Formula  Symmetry  System  Theory  Remark  γ_surf [J/m²]  expt.
TiNbRu2  P4/mmm  (110) surface, t_film = 8.6 Å  PET-OMat-S (machine-learned potential)  -  2.26  -
Sc2CuGeN4  P-6m2  (11-20) surface, t_film = 5.1 Å  vdW-DF  doubtful: it includes the strain energy of another functional's geometry  1.07  -
TiSiN2O  Cc  (010) surface, 11.6 Å film  rVV10+U  doubtful: it includes the strain energy of another functional's geometry  1.72  -
alpha-quartz SiO2  P3221  (0001) surface, t_film = 5.5 Å  PBE  -  2.18  SiO2 (quartz, P3121): mean surface energy = 0.78 J/m² (powder)
Ta2WSi6  C222  (001) surface, t_film = 13.0 Å  PBEsol  -  2.48  -
Cu2Al3  C2/m  (010) surface, t_film = 17.5 Å  PBE+D3(BJ)  doubtful: it includes the strain energy of another functional's geometry  1.66  -
InGa2As3  Imm2  (010) surface, t_film = 6.2 Å  PBE  -  0.56  -
demicheleite-(I) (BiSI)  Pnma  (010) surface, t_film = 6.3 Å  PBEsol  -  0.43  -
Cu3Sn  Pmmn  (100) surface, 8.7 Å film  MACE-MPA-0 (machine-learned potential)  -  0.80  -
In4P2AsSb  Cm  (010) surface, t_film = 4.4 Å  PBE  -  0.36  -
HfSnO4  P21/c  (001) surface, t_film = 5.4 Å  PBEsol  doubtful: it includes the strain energy of another functional's geometry  1.41  -
CuPt-ordered InGaP2  R3m  (11-20) surface, t_film = 6.0 Å  r2SCAN  -  0.80  -
tetragonal ZrO2  -  (100) surface, t_film = 9.0 Å  r2SCAN+rVV10  doubtful: it includes the strain energy of another functional's geometry  1.85  ZrO2 (tetragonal, P42/nmc): mean surface energy = 0.9 J/m² (nanostructure, surface enthalpy, nanocrystalline samples, area from XRD crystallite size, oxide melt solution calorimetry)
α-quartz GeO2  P3121  (0001) surface, 9.6 Å film  rigid-ion Morse (force field)  -  1.22  -
NbH  I4/mmm  (001) surface, t_film = 9.8 Å  LDA  doubtful: it includes the strain energy of another functional's geometry  2.94  -
BaPb3  R-3m  (0001) surface, t_film = 5.7 Å  PET-OMAD-S (machine-learned potential)  -  0.30  -